Simulation summary

With HSE06//r2SCAN+rVV10, we obtain for a rearranged form of fluorinated α-Al2O3(1-102), with terminal F and bridging F, after adsorbing 1.6 HF per nm² (1.22 nm² cell) (remark: a rebuilt layer, which a real surface needn't reach) a vacuum-referenced VBM of the slab's upper half of -9.78 eV and a lowest unoccupied state in the upper half of the slab, referenced to the vacuum level of -2.48 eV.
Calculations on Ge(100)-(2×1)-Cl with Cl–Ge–Ge–Cl dimers, after uptake of 18.8 O per nm² (surface unit cell of 1.28 nm²) with r2SCAN+rVV10 (remark: a rebuilt layer, which a real surface needn't reach; this method missed its lab check on level shifts) yield a vacuum-referenced VBM of the slab's upper half of -6.18 eV and a lowest unoccupied state in the upper half of the slab, referenced to the vacuum level of -4.64 eV.
With r2SCAN+rVV10, we obtain for the initially bare anatase TiO<sub>2</sub>(001) surface at an adsorbed HBr coverage of 10.9 nm⁻² (surface unit cell of 1.28 nm²) (remark: a lower structure may exist; a rebuilt layer, which a real surface needn't reach; the starting surface has a lower form) a vacuum-referenced VBM of the slab's upper half of -7.03 eV and a lowest unoccupied state in the upper half of the slab, referenced to the vacuum level of -5.35 eV.
Calculations on α-quartz SiO2(10-10) with 7.6 vicinal silanols per nm², after adsorbing 3.1 HF per nm² (surface unit cell of 1.31 nm²) with r2SCAN+rVV10 yield a vacuum-referenced VBM of the slab's upper half of -7.91 eV and a lowest unoccupied state in the upper half of the slab, referenced to the vacuum level of -1.16 eV.